r2SCAN predicts that hexagonal NiO3Sr (space group P63/mmc) has a formation enthalpy of -1.9 eV per atom. r2SCAN predicts that C2Ca (space group Cmcm) has a formation enthalpy of -0.1 eV per atom. Experiment gives C2Ca (α) a formation enthalpy of -0.217 eV/atom (298 K). HSE06+D3 gives Cu2BeGeTe4 (space group I-4) a formation enthalpy of -0.2 eV per atom. r2SCAN predicts that C5Mo2Sc2Zr (space group R3m) has a formation enthalpy of -0.5 eV per atom. r2SCAN predicts that CeO12V4 (space group I41/acd) has a formation enthalpy of -2.7 eV per atom. r2SCAN gives AuIrPt6Tm6 (space group R-3) a formation enthalpy of -1.3 eV per atom. r2SCAN+rVV10 predicts that HgTe2Zn (space group Ibam) has a formation enthalpy of -0.3 eV per atom. r2SCAN gives LiRuSiV (space group P4/nmm) a formation enthalpy of -0.3 eV per atom. r2SCAN predicts that GeTe2Tl (space group P21/c) has a formation enthalpy of -0.2 eV per atom. r2SCAN predicts that BeIr7Pt9Si7 (space group R3m) has a formation enthalpy of -0.7 eV per atom. HSEsol gives Ge15S8Se28Si3 (space group P222) a formation enthalpy of -0.3 eV per atom. r2SCAN predicts that Lu3YO6 (space group Ia-3) has a formation enthalpy of -3.9 eV per atom.